Relaxed structures from a DFT study of interstitial N at the perfect basal screw dislocation in GaN (P63mc)

They can include metastable forms and reference structures, such as a clean host or a free molecule. Learned potentials proposed many of the starting structures, and made any amorphous part.

The defect in the perfect supercell (Ga288N289, charge +1, net moment 2 μB), relaxed in r2SCAN:
577
Lattice="16.5425 -15.5511 0 16.5425 15.5511 0 0 0 12.7345" pbc="T T T"
N 15.622 -13.628 1.587
Ga 17.48 -12.99 1.587
N 11.948 -11.012 1.587
N 17.464 -11.033 1.587
Ga 15.629 -10.371 1.587
Ga 21.153 -10.346 1.587
N 10.111 -8.42 1.587
N 15.627 -8.422 1.587
N 21.14 -8.403 1.587
Ga 11.949 -7.78 1.587
Ga 17.463 -7.774 1.587
Ga 22.979 -7.771 1.587
N 6.436 -5.826 1.587
N 11.95 -5.828 1.587
N 17.462 -5.825 1.587
N 22.973 -5.822 1.587
Ga 10.113 -5.19 1.587
Ga 15.624 -5.185 1.587
Ga 21.134 -5.185 1.587
Ga 26.641 -5.193 1.587
N 4.599 -3.231 1.587
N 10.114 -3.237 1.587
N 15.624 -3.234 1.587
N 21.133 -3.233 1.587
N 26.636 -3.239 1.587
Ga 6.446 -2.597 1.587
Ga 11.953 -2.598 1.587
Ga 17.461 -2.594 1.587
Ga 22.969 -2.595 1.587
Ga 28.468 -2.607 1.587
N 6.459 -0.642 1.587
N 11.956 -0.645 1.587
N 17.463 -0.642 1.587
N 22.97 -0.642 1.587
N 28.466 -0.648 1.587
N 1.456 -0.3 1.587
Ga 4.637 0.008 1.587
Ga 10.122 -0.007 1.587
Ga 15.626 -0.005 1.587
Ga 21.133 -0.003 1.587
Ga 26.626 -0.006 1.587
Ga 31.849 0.028 1.587
N 10.114 1.946 1.587
N 15.626 1.949 1.587
N 26.647 1.947 1.587
N 4.604 1.96 1.587
N 21.137 1.951 1.587
Ga 6.453 2.594 1.587
Ga 11.952 2.583 1.587
Ga 17.463 2.587 1.587
Ga 22.974 2.587 1.587
Ga 28.48 2.59 1.587
N 6.44 4.545 1.587
N 11.946 4.535 1.587
N 17.462 4.542 1.587
N 22.978 4.54 1.587
Ga 10.11 5.177 1.587
Ga 15.623 5.173 1.587
Ga 21.14 5.175 1.587
Ga 26.65 5.18 1.587
N 10.104 7.129 1.587
N 15.619 7.132 1.587
N 21.142 7.129 1.587
Ga 11.941 7.761 1.587
Ga 17.459 7.76 1.587
Ga 22.98 7.769 1.587
N 11.938 9.715 1.587
N 17.45 9.732 1.587
Ga 15.562 10.27 1.587
Ga 21.144 10.359 1.587
N 15.52 12.207 1.587
Ga 17.382 12.617 1.587
N 16.957 14.534 1.587
N 18.417 -13.53 3.221
Ga 14.697 -12.953 3.189
N 14.706 -11.011 3.178
N 20.233 -10.982 3.179
Ga 12.864 -10.37 3.179
Ga 18.384 -10.368 3.178
N 12.869 -8.42 3.179
N 18.381 -8.419 3.177
N 23.893 -8.416 3.179
Ga 9.193 -7.781 3.179
Ga 14.705 -7.777 3.178
Ga 20.218 -7.773 3.18
N 9.194 -5.828 3.179
N 14.706 -5.827 3.178
N 20.216 -5.823 3.18
N 25.727 -5.829 3.18
Ga 7.358 -5.191 3.179
Ga 12.869 -5.188 3.179
Ga 18.379 -5.184 3.179
Ga 23.89 -5.185 3.18
N 7.358 -3.237 3.179
N 12.869 -3.236 3.179
N 18.379 -3.233 3.179
N 23.886 -3.234 3.18
N 29.378 -3.249 3.185
Ga 3.688 -2.601 3.179
Ga 9.199 -2.599 3.179
Ga 14.707 -2.596 3.179
Ga 20.216 -2.594 3.179
Ga 25.721 -2.598 3.181
N 31.161 -0.663 3.223
N 3.773 -0.642 3.218
N 9.206 -0.646 3.179
N 14.709 -0.643 3.179
N 20.217 -0.641 3.179
N 25.721 -0.644 3.183
Ga 7.377 -0.004 3.181
Ga 12.873 -0.006 3.179
Ga 18.38 -0.003 3.179
Ga 23.883 -0.004 3.18
Ga 29.331 -0.005 3.208
N 7.36 1.949 3.181
N 12.869 1.947 3.179
N 23.892 1.949 3.179
N 29.403 1.946 3.18
N 18.381 1.95 3.179
Ga 3.725 2.636 3.187
Ga 9.201 2.587 3.18
Ga 14.707 2.584 3.179
Ga 20.218 2.588 3.179
Ga 25.727 2.588 3.18
N 9.193 4.539 3.18
N 14.704 4.539 3.179
N 20.22 4.542 3.179
N 25.734 4.54 3.179
Ga 7.359 5.184 3.18
Ga 12.863 5.169 3.18
Ga 18.382 5.176 3.179
Ga 23.895 5.179 3.179
N 12.856 7.121 3.181
N 18.381 7.135 3.18
N 23.897 7.133 3.179
Ga 14.693 7.743 3.19
Ga 9.188 7.77 3.18
Ga 20.226 7.76 3.18
N 14.681 9.693 3.201
N 20.228 9.717 3.18
Ga 12.845 10.347 3.185
Ga 18.392 10.319 3.2
N 18.387 12.292 3.184
Ga 14.667 12.924 3.188
Ga 2.041 0.127 3.401
N 15.63 -13.6 4.769
Ga 17.456 -12.923 4.798
N 11.949 -11.011 4.771
N 17.46 -10.988 4.777
Ga 15.619 -10.359 4.773
Ga 21.148 -10.355 4.778
N 10.112 -8.42 4.771
N 15.623 -8.414 4.771
N 21.138 -8.409 4.774
Ga 11.949 -7.78 4.771
Ga 17.462 -7.776 4.77
Ga 22.977 -7.774 4.772
N 6.438 -5.828 4.772
N 11.95 -5.828 4.771
N 17.462 -5.825 4.77
N 22.973 -5.823 4.771
Ga 10.114 -5.191 4.771
Ga 15.624 -5.187 4.77
Ga 21.135 -5.184 4.771
Ga 26.64 -5.192 4.774
N 4.6 -3.237 4.771
N 10.114 -3.238 4.771
N 15.624 -3.235 4.77
N 21.133 -3.232 4.771
N 26.636 -3.239 4.775
Ga 6.447 -2.603 4.774
Ga 11.953 -2.598 4.771
Ga 17.461 -2.594 4.77
Ga 22.969 -2.595 4.772
Ga 28.468 -2.605 4.78
N 28.455 -0.651 4.794
N 0.932 -0.634 4.763
N 6.479 -0.649 4.784
N 11.957 -0.645 4.771
N 17.463 -0.642 4.77
N 22.97 -0.642 4.772
Ga 4.672 0.003 4.812
Ga 10.123 -0.006 4.772
Ga 15.627 -0.004 4.77
Ga 21.133 -0.003 4.771
Ga 26.624 -0.004 4.781
Ga 32.16 0.002 4.765
N 10.115 1.946 4.772
N 15.626 1.949 4.771
N 26.648 1.949 4.772
N 4.614 1.955 4.779
N 21.137 1.951 4.771
Ga 6.455 2.597 4.777
Ga 11.953 2.584 4.772
Ga 17.463 2.586 4.771
Ga 22.974 2.588 4.771
Ga 28.482 2.591 4.775
N 6.439 4.546 4.773
N 11.948 4.537 4.773
N 17.464 4.54 4.771
N 22.977 4.541 4.771
Ga 10.111 5.178 4.772
Ga 15.624 5.169 4.774
Ga 21.139 5.177 4.772
Ga 26.651 5.18 4.771
N 10.105 7.13 4.772
N 15.623 7.122 4.777
N 21.141 7.131 4.773
Ga 11.941 7.764 4.774
Ga 17.459 7.757 4.776
Ga 22.98 7.769 4.772
N 11.935 9.718 4.778
N 17.456 9.715 4.779
Ga 15.618 10.351 4.773
Ga 21.146 10.358 4.775
N 15.623 12.315 4.765
Ga 17.46 12.951 4.764
N 18.386 -13.6 6.367
Ga 14.7 -12.962 6.365
N 14.706 -11.011 6.363
N 20.22 -11.005 6.362
Ga 12.866 -10.37 6.364
Ga 18.385 -10.355 6.367
N 12.868 -8.42 6.363
N 18.382 -8.409 6.364
N 23.893 -8.417 6.364
Ga 9.194 -7.782 6.363
Ga 14.704 -7.776 6.364
Ga 20.219 -7.77 6.364
N 9.195 -5.829 6.363
N 14.706 -5.826 6.363
N 20.216 -5.821 6.363
N 25.726 -5.828 6.365
Ga 7.359 -5.192 6.364
Ga 12.869 -5.188 6.362
Ga 18.379 -5.184 6.362
Ga 23.889 -5.187 6.364
N 7.359 -3.239 6.365
N 12.87 -3.237 6.362
N 18.378 -3.233 6.362
N 23.886 -3.235 6.364
N 29.407 -3.238 6.362
Ga 3.682 -2.598 6.363
Ga 9.2 -2.6 6.364
Ga 14.707 -2.596 6.362
Ga 20.215 -2.593 6.362
Ga 25.721 -2.598 6.366
N 3.685 -0.64 6.365
N 9.211 -0.647 6.367
N 14.711 -0.644 6.362
N 20.216 -0.641 6.362
N 25.718 -0.645 6.37
N 31.251 -0.644 6.358
Ga 1.845 -0.001 6.388
Ga 7.385 -0.004 6.374
Ga 12.875 -0.006 6.362
Ga 18.379 -0.003 6.362
Ga 23.883 -0.003 6.366
Ga 29.403 -0.007 6.365
N 7.365 1.949 6.367
N 12.871 1.946 6.363
N 18.381 1.95 6.363
N 23.892 1.95 6.364
N 29.409 1.945 6.362
Ga 3.686 2.597 6.366
Ga 9.203 2.589 6.365
Ga 14.708 2.584 6.363
Ga 20.218 2.587 6.363
Ga 25.728 2.589 6.365
N 9.193 4.541 6.364
N 14.705 4.537 6.364
N 20.22 4.541 6.363
N 25.734 4.54 6.363
Ga 7.358 5.184 6.365
Ga 12.868 5.176 6.363
Ga 18.382 5.176 6.364
Ga 23.895 5.179 6.363
N 12.865 7.13 6.364
N 18.383 7.131 6.365
N 23.897 7.132 6.363
Ga 9.188 7.771 6.364
Ga 14.702 7.766 6.365
Ga 20.22 7.768 6.364
N 14.701 9.723 6.364
N 20.219 9.725 6.363
Ga 12.861 10.357 6.364
Ga 18.382 10.36 6.365
N 18.38 12.321 6.357
Ga 14.7 12.951 6.362
N 15.627 -13.602 7.955
Ga 17.463 -12.954 7.954
N 11.949 -11.013 7.955
N 17.464 -11.006 7.955
Ga 15.624 -10.367 7.955
Ga 21.142 -10.365 7.955
N 10.112 -8.42 7.955
N 15.624 -8.417 7.955
N 21.137 -8.415 7.955
Ga 11.949 -7.78 7.955
Ga 17.46 -7.771 7.955
Ga 22.975 -7.776 7.955
N 6.435 -5.828 7.955
N 11.951 -5.829 7.955
N 17.461 -5.822 7.955
N 22.97 -5.825 7.955
Ga 10.115 -5.191 7.955
Ga 15.623 -5.184 7.955
Ga 21.134 -5.182 7.955
Ga 26.646 -5.19 7.955
N 4.598 -3.234 7.955
N 10.116 -3.239 7.955
N 15.624 -3.234 7.955
N 21.132 -3.232 7.955
N 26.648 -3.236 7.955
Ga 6.442 -2.599 7.955
Ga 11.954 -2.599 7.955
Ga 17.461 -2.594 7.955
Ga 22.967 -2.594 7.955
Ga 28.484 -2.6 7.955
N 0.915 -0.649 7.954
N 6.445 -0.644 7.955
N 11.962 -0.646 7.955
N 17.463 -0.642 7.955
N 22.966 -0.642 7.955
N 28.489 -0.646 7.955
Ga 4.612 -0.001 7.955
Ga 10.131 -0.006 7.955
Ga 15.627 -0.006 7.955
Ga 21.13 -0.003 7.955
Ga 26.645 -0.006 7.955
Ga 32.16 -0.003 7.955
N 10.119 1.947 7.955
N 15.626 1.947 7.955
N 26.652 1.947 7.955
N 4.603 1.951 7.955
N 21.136 1.95 7.955
Ga 6.444 2.592 7.954
Ga 11.956 2.586 7.955
Ga 17.462 2.586 7.955
Ga 22.973 2.589 7.955
Ga 28.487 2.586 7.955
N 6.435 4.543 7.955
N 11.95 4.539 7.955
N 17.462 4.54 7.955
N 22.977 4.542 7.955
Ga 10.114 5.179 7.955
Ga 15.625 5.176 7.955
Ga 21.139 5.179 7.955
Ga 26.652 5.179 7.955
N 10.108 7.132 7.955
N 15.624 7.132 7.955
N 21.139 7.133 7.955
Ga 11.945 7.768 7.955
Ga 17.462 7.768 7.955
Ga 22.979 7.769 7.955
N 11.943 9.723 7.955
N 17.461 9.727 7.955
Ga 15.62 10.359 7.955
Ga 21.142 10.36 7.955
N 15.622 12.316 7.955
Ga 17.459 12.945 7.955
N 18.386 -13.6 9.542
Ga 14.7 -12.962 9.544
N 14.705 -11.011 9.546
N 20.22 -11.005 9.546
Ga 12.866 -10.37 9.545
Ga 18.385 -10.355 9.541
N 12.868 -8.42 9.546
N 18.382 -8.409 9.545
N 23.893 -8.417 9.545
Ga 9.194 -7.782 9.546
Ga 14.704 -7.776 9.545
Ga 20.219 -7.77 9.544
N 9.195 -5.829 9.546
N 14.706 -5.826 9.546
N 20.216 -5.821 9.546
N 25.726 -5.828 9.544
Ga 7.359 -5.192 9.545
Ga 12.869 -5.188 9.547
Ga 18.379 -5.184 9.547
Ga 23.889 -5.187 9.545
N 7.359 -3.239 9.544
N 12.87 -3.237 9.547
N 18.378 -3.233 9.547
N 23.886 -3.235 9.544
N 29.407 -3.237 9.547
Ga 3.682 -2.598 9.546
Ga 9.2 -2.6 9.545
Ga 14.707 -2.596 9.547
Ga 20.215 -2.593 9.547
Ga 25.721 -2.598 9.543
N 3.685 -0.64 9.544
N 9.211 -0.647 9.542
N 14.711 -0.644 9.547
N 20.216 -0.641 9.547
N 25.718 -0.645 9.539
Ga 1.845 -0.001 9.521
Ga 7.385 -0.004 9.535
Ga 12.875 -0.006 9.547
Ga 18.379 -0.003 9.546
Ga 23.883 -0.003 9.543
Ga 29.403 -0.007 9.544
N 7.365 1.949 9.542
N 12.871 1.946 9.546
N 18.381 1.95 9.546
N 23.892 1.95 9.546
N 29.409 1.945 9.547
Ga 3.686 2.597 9.543
Ga 9.203 2.589 9.544
Ga 14.708 2.584 9.546
Ga 20.218 2.587 9.546
Ga 25.728 2.589 9.544
N 9.193 4.541 9.545
N 14.705 4.537 9.544
N 20.22 4.541 9.546
N 25.734 4.54 9.546
Ga 7.358 5.184 9.544
Ga 12.868 5.176 9.546
Ga 18.382 5.176 9.545
Ga 23.895 5.179 9.546
N 12.865 7.13 9.546
N 18.382 7.131 9.544
N 23.898 7.132 9.546
Ga 9.188 7.771 9.545
Ga 14.702 7.766 9.544
Ga 20.22 7.768 9.546
N 14.701 9.723 9.545
N 20.219 9.725 9.546
Ga 12.861 10.357 9.545
Ga 18.382 10.36 9.544
Ga 14.699 12.951 9.546
N 31.251 -0.644 9.551
N 18.38 12.321 9.552
N 15.63 -13.6 11.14
Ga 17.456 -12.923 11.111
N 11.949 -11.011 11.138
N 17.46 -10.988 11.132
Ga 15.619 -10.359 11.136
Ga 21.148 -10.355 11.131
N 10.112 -8.42 11.138
N 15.623 -8.414 11.138
N 21.138 -8.409 11.135
Ga 11.949 -7.78 11.138
Ga 17.462 -7.776 11.139
Ga 22.977 -7.774 11.137
N 6.438 -5.828 11.137
N 11.95 -5.828 11.138
N 17.462 -5.825 11.139
N 22.973 -5.823 11.138
Ga 10.114 -5.191 11.138
Ga 15.624 -5.187 11.139
Ga 21.135 -5.184 11.138
Ga 26.64 -5.192 11.135
N 4.6 -3.237 11.138
N 10.114 -3.238 11.138
N 15.624 -3.235 11.139
N 21.133 -3.232 11.138
N 26.636 -3.239 11.134
Ga 6.447 -2.603 11.136
Ga 11.953 -2.598 11.138
Ga 17.461 -2.594 11.139
Ga 22.969 -2.595 11.137
Ga 28.468 -2.605 11.129
N 28.455 -0.651 11.115
N 0.932 -0.634 11.146
N 6.479 -0.649 11.125
N 11.957 -0.645 11.138
N 17.463 -0.642 11.139
N 22.97 -0.642 11.136
Ga 4.672 0.003 11.097
Ga 10.123 -0.006 11.137
Ga 15.627 -0.004 11.139
Ga 21.133 -0.003 11.138
Ga 26.624 -0.004 11.128
Ga 32.16 0.002 11.144
N 10.115 1.946 11.137
N 15.626 1.949 11.138
N 26.648 1.949 11.137
N 4.614 1.955 11.13
N 21.137 1.951 11.138
Ga 6.455 2.597 11.132
Ga 11.953 2.584 11.137
Ga 17.463 2.586 11.138
Ga 22.974 2.588 11.137
Ga 28.482 2.591 11.134
N 6.439 4.546 11.136
N 11.948 4.537 11.136
N 17.464 4.54 11.138
N 22.977 4.541 11.138
Ga 10.111 5.178 11.137
Ga 15.624 5.169 11.135
Ga 21.139 5.177 11.137
Ga 26.651 5.18 11.138
N 10.105 7.13 11.137
N 15.623 7.122 11.133
N 21.141 7.131 11.136
Ga 11.941 7.764 11.135
Ga 17.459 7.757 11.133
Ga 22.98 7.769 11.137
N 11.935 9.718 11.132
N 17.456 9.715 11.13
Ga 15.618 10.351 11.136
Ga 21.146 10.358 11.134
N 15.623 12.315 11.144
Ga 17.46 12.951 11.145
Ga 2.041 0.127 12.508
N 18.417 -13.53 12.688
Ga 14.697 -12.953 12.72
N 14.706 -11.011 12.731
N 20.233 -10.982 12.73
Ga 12.864 -10.37 12.73
Ga 18.384 -10.368 12.732
N 12.869 -8.42 12.73
N 18.381 -8.419 12.732
N 23.893 -8.416 12.729
Ga 9.193 -7.781 12.73
Ga 14.705 -7.777 12.732
Ga 20.218 -7.773 12.729
N 9.194 -5.828 12.73
N 14.706 -5.827 12.731
N 20.216 -5.823 12.729
N 25.727 -5.829 12.729
Ga 7.358 -5.191 12.73
Ga 12.869 -5.188 12.73
Ga 18.379 -5.184 12.73
Ga 23.89 -5.186 12.729
N 7.358 -3.237 12.73
N 12.869 -3.236 12.73
N 18.379 -3.233 12.73
N 23.886 -3.234 12.729
N 29.378 -3.249 12.724
Ga 3.688 -2.601 12.73
Ga 9.199 -2.599 12.729
Ga 14.707 -2.596 12.73
Ga 20.216 -2.594 12.73
Ga 25.721 -2.598 12.728
N 31.161 -0.663 12.686
N 3.773 -0.642 12.691
N 9.206 -0.646 12.729
N 14.709 -0.643 12.73
N 20.217 -0.641 12.73
N 25.721 -0.644 12.726
Ga 7.377 -0.004 12.728
Ga 12.873 -0.006 12.73
Ga 18.38 -0.003 12.73
Ga 23.883 -0.004 12.729
Ga 29.331 -0.005 12.701
N 7.36 1.949 12.728
N 12.869 1.947 12.73
N 23.892 1.949 12.729
N 29.404 1.946 12.729
N 18.381 1.95 12.73
Ga 3.725 2.636 12.722
Ga 9.201 2.587 12.729
Ga 14.707 2.584 12.73
Ga 20.218 2.588 12.73
Ga 25.727 2.588 12.729
N 9.193 4.539 12.729
N 14.704 4.539 12.729
N 20.22 4.542 12.729
N 25.734 4.54 12.73
Ga 7.359 5.184 12.729
Ga 12.863 5.169 12.729
Ga 18.382 5.176 12.73
Ga 23.895 5.179 12.73
N 12.856 7.121 12.728
N 18.381 7.135 12.729
N 23.897 7.133 12.73
Ga 14.693 7.743 12.719
Ga 9.188 7.77 12.729
Ga 20.226 7.76 12.729
N 14.681 9.693 12.708
N 20.228 9.717 12.729
Ga 12.845 10.347 12.725
Ga 18.392 10.319 12.709
N 18.387 12.292 12.726
Ga 14.667 12.924 12.721
